DFT results

1. interstitial Ge in amorphous SiOCN containing 11% H, charge state q = 0, lowest-energy site per supercell, averaged over supercells: PBEsol on r²SCAN geometries (remark: not checked against measurements; the glass is a bond-switching model) solution energy referenced to bulk Ge 1.48 eV, solution energy (atomic Ge reference) -2.67 eV
2. Ni interstitial in a-MgSiO3, charge state q = 0, lowest-energy site per supercell, averaged over supercells: DD-PBE0 on r²SCAN geometries (remark: not checked against measurements; a learned potential made the glass; the glass settled further in some cells) solution energy (atomic Ni reference) -0.67 eV